compound	case	theory	remark	result
non-crystalline SiO2 with 4.1 surface OH groups per square nanometer	reaction O-H* + RuO4 → O-RuO3(OH)* at a full inhibitor layer of butyltrihydroxysilane (bound by Si(nBu)(OH)3 + H* → SiC4H11O2* + H2O; 2.8 per nm²), 1.45 nm² supercell, gas pressure 10 Pa	transition-state theory on HSE06-D3(BJ)//r2SCAN+rVV10	not checked against measurements; one patch of a glass that a learned potential made; the slab has a lower form; with estimated vibrations	log10 k_fwd (k_fwd in s⁻¹, adsorbed reactant) at 250 °C -3.7
non-crystalline Ta2O5 with 4.7 surface OH groups per square nanometer	reaction [C2H5O]* + Ru(EtCp)2 → EtCp* + [C2H5O]Ru(EtCp) (Ru(EtCp)2 = bis(ethylcyclopentadienyl)ruthenium) at a full inhibitor layer of ethanol (bound by EtOH + OH* → C2H5O* + H2O; 4.7 per nm²), less one molecule per cell,, 1.27 nm² supercell, gas pressure 10 Pa	transition-state theory on HSE06-D3(BJ)//r2SCAN+rVV10	not checked against measurements; no saddle was found; one patch of a glass that a learned potential made; the products lie above the transition state; the slab has a lower form; with estimated vibrations	log₁₀ of the net reaction rate per surface site (s⁻¹) at 150 °C, side reactions ignored -27.6; log₁₀ of the net reaction rate per surface site (s⁻¹) at 250 °C, side reactions ignored -21.7; log₁₀ of the net reaction rate per surface site (s⁻¹) at 350 °C, side reactions ignored -17.6
SiH4 on clean β-Si3N4(10-10)	coverage 0.76 per nm², reacted: split into SiH3 (on N) and H (on Si), 1 Si-H bond opened	ωB97M-V//r2SCAN+rVV10	not checked against measurements; other products may be lower	reactive adsorption energy E_ads vs. gas-phase adsorbate (more negative = stronger binding) -3.89 eV
clean (110) facet of W	inhibitor layer of 1-octanethiol (bound by OctSH → C8H17S* + ½ H2), surface cell area 1.48 nm²	RPBE//r2SCAN+rVV10	r2SCAN+rVV10 missed its lab check on layers' densities and losses	differential reaction energy per molecule between coverages of 0 and 0.7 nm⁻² -1.21 eV; differential reaction energy per molecule between coverages of 0.7 and 1.3 nm⁻² -1.21 eV; differential reaction energy per molecule between coverages of 1.3 and 2 nm⁻² -0.99 eV; differential reaction energy per molecule between coverages of 2 and 2.7 nm⁻² -1.05 eV; differential reaction energy per molecule between coverages of 2.7 and 3.4 nm⁻² -1.47 eV; differential reaction energy per molecule between coverages of 3.4 and 4 nm⁻² -0.83 eV
V_O in amorphous In-Ga-Zn-O (In:Ga:Zn = 1:3:6 at. ratio)	154-atom supercell, sample 2	DFT-r2SCAN	a learned potential made the glass; not checked against measurements; the RPA puts such levels lower in energy; corrected for the glass's own relaxation	(+2/0) charge transition level below the conduction band minimum, between the most stable site of each charge state -0.33 eV
aqueous cleavage of the Si-O bond of Si(OSiH3)2(CH3)-OSiH3 (a cluster model of a low-k organosilicate) by NH2OH (by its O)	1 M etchant, 3 more waters treated explicitly, associative channel	ωB97M-V/SMD//B3LYP-D4	this method missed its lab check	electronic energy of the reactant complex relative to the isolated reactants -33.5 kJ mol⁻¹; relative electronic energy of TS1 (Si–O bond forming, separated reactants = 0) -9.5 kJ mol⁻¹; adduct-intermediate electronic energy measured from the reactants at infinite separation -25.8 kJ mol⁻¹; E_elec(TS2, Si–O breaking and H transfer) − E_elec(separated reactants) 33.1 kJ mol⁻¹; electronic energy of the exit-channel complex relative to the separated-reactant asymptote -11.0 kJ mol⁻¹
step in which surface-bound cyclopentadienyl reacts with one O adatom to leave the CCHCHCHCH ring and OH bound to Mo(110)	-	r2SCAN+rVV10//rev-vdW-DF2	not checked against measurements	reaction energy with each species adsorbed separately 0.76 eV
aqueous half-reaction [RuO(H2O)5]²⁺ + H⁺ + e⁻ ⇌ [Ru(OH)(H2O)5]²⁺	-	ωB97M-V/SMD//B3LYP-D4 with 12 explicit outer waters	the method's mean absolute error on like measurements is 0.19 V	standard reduction potential vs. SHE 1.32 V
metal-ferroelectric-metal stack of (001)-oriented P4mm BaTiO3 and Pt(001) electrodes at zero bias	17 cation planes thick, ending in TiO2, at -1% biaxial strain, fcc Pt strained to fit the film, abrupt single-domain model, planes counted from the interface that the polarization points away from	r2SCAN+rVV10	not checked against measurements	plane-resolved DOS at E = EF in cation plane no. 7 0.00022 per eV per cation; plane-resolved DOS at E = EF in cation plane no. 8 1.3e-05 per eV per cation; plane-resolved DOS at E = EF in cation plane no. 9 0.0017 per eV per cation; plane-resolved DOS at E = EF in cation plane no. 10 0.00011 per eV per cation; plane-resolved DOS at E = EF in cation plane no. 11 0.017 per eV per cation; plane-resolved DOS at E = EF in cation plane no. 12 0.00069 per eV per cation
(001) silicon with a Si4O5N2 overlayer	Si dangling bond (backed by three Si, a model of the Pb1 centre) with P in place of the Si near the interface, located in Si, interface 2 at a distance of 1.1 Å	DFT-HSE06	one site in one model	net spin moment of the cell at charge +2 0.00 μ_B; closest-neighbor bond length of the P atom, to Si, charge state +2 2.156 angstrom; IAO-based partial atomic charge on P at total charge +2 -0.07 e
monoclinic HfO2(010) sandwiched between W(110) electrodes with 5.6 additional O atoms/nm²	added Al atom (bonded to 1 O at 1.87 Å and 10 W at 2.69 to 3.19 Å; in the electrode's outer plane) at Al on W's site (in the electrode's outer plane) in a stack	DFT-r2SCAN	one small model of the interface	Bader partial charge q of aluminum (ground state) 1.59 e
non-crystalline HfO2 with 6.7 surface OH groups per square nanometer	(cyclopentadienyl)tris(dimethylamido)hafnium adsorbed on a full inhibitor layer of benzenethiol (bound by PhSH + OH* → C6H5S* + H2O; 4.2 per nm²), less one molecule per cell,, surface cell area 1.19 nm²	r2SCAN+rVV10	one patch of a glass that a learned potential made	shortest distance from the molecule's H to an inhibitor's S 2.73 angstrom; elevation of the precursor's Hf above the highest non-hydrogen atom of the undisturbed layer 1.4 angstrom; net Bader charge on the adsorbed molecule -0.01 e